In2O3(111) (bixbyite, hydroxylated, bridging OH: 3.4 nm⁻²), C atom (in C2F3O2; bonded to 2 O and C) of the adsorbed product of the step OH* + CF3COOH → O2CCF3* + H2O, coverage 0.56 per nm²
functional: HSE06 ΔSCF on r2SCAN+rVV10 geometries
remark: not checked against measurements; the product may have lower forms; less sure, as electrons probably drifted into a level that the hole pulls down
ΔBE(C 1s) vs. C bonded to 2 O and C in CF3COOH(g): -2.86 eV

OH-terminated α-cristobalite SiO2(101) with 4.9 single Si-OH groups per nm², band of the O-H stretch of weakly hydrogen-bonded OH bonded to Si (2 modes per cell) at the reacting site before the step O-HfCl3* + MeNH2 → O-HfCl2(NHMe)* + HCl (earlier: HfCl4 binds at O-H and loses Cl as HCl), 1.6 nm² cell
functional: GGA-PBEsol
remark: such values missed their lab check in r2SCAN+rVV10
harmonic freq. (intensity-weighted avg.): 3598 cm-1

rhombohedral LaAlO3 in R-3c, Mg on Al's site next to interstitial H, charge 0, atom: O with 1 Al at 1.84 Å, 1 Mg at 2.00 Å and 4 La at 2.54 to 2.87 Å, 2.0 Å from the defect
functional: r²SCAN
net Bader charge on O in the ground state: -1.52 e
O Bader charge variation ΔQ with respect to the perfect lattice: 0.03 e

an extra Ag atom in amorphous InGaZnO4, Fermi level at mid-gap
functional: r2SCAN+rVV10 on r2SCAN geometries
remark: not checked against measurements; a learned potential made the glass
charge state with the lowest formation energy: 1 e

Si(111) slab with Cl surface coverage of 3.9 atoms per square nanometre, built from the bare (2×2) surface with adatoms and rest atoms, reaction 1/2 Cl2(g) → Cl(surface), 1.53 nm² cell
functional: rev-vdW-DF2//r2SCAN+rVV10
remark: r2SCAN+rVV10 missed its lab check on metals
mean ΔE_rxn from zero up to this coverage: -2.56 eV
mean energy of reaction for raising the coverage from 2.6 per nm² to this value: -2.40 eV

gallium nitride, Mn-Sc pair (Mn_Ga–Sc_Ga), charge +2, spin 1, about Cs symmetry, nucleus: Ga with 4 N at 1.92 to 2.08 Å, 3.19 Å from the atom with the most spin
functional: HSE06
⁶⁹Ga quadrupolar coupling constant C_Q: 35.9 MHz
asymmetry parameter η: 0.03
Voronoi atomic spin population ρ: 0.007 electrons
PAW-sphere s spin population of the atom: 0.003 electrons
integrated p spin density inside the atomic PAW sphere: 0.005 electrons

otherwise H-covered 3C-SiC(001)-2×1, reaction CH3* + H* → CH2* + H2(g) (elimination from an adsorbed fragment; the group's H leaves with the other site's H) at the two atoms of one dimer (Si-CH3 and Si-H), 1.52 nm² cell
functional: ωB97M-V//r2SCAN+rVV10
remark: not checked against measurements; a spin crossing wasn't calculated
forward reaction barrier, E_a,fwd: 4.05 eV
backward barrier from the adsorbed products: 0.33 eV

surface reaction CH3CH2CH2CH3_ads → CH3CH2CH2CH2_ads + H_ads on RuAl(110), Al/Ru termination
functional: harmonic transition-state theory on RPBE//rev-vdW-DF2
remark: the reactant is unbound in this method, so this means little
log10 of the rate constant of the forward reaction in s⁻¹ at 200 °C: 4.7
log10 of the rate constant of the forward reaction in s⁻¹ at 300 °C: 6.0
log10 of the rate constant of the forward reaction in s⁻¹ at 400 °C: 7.0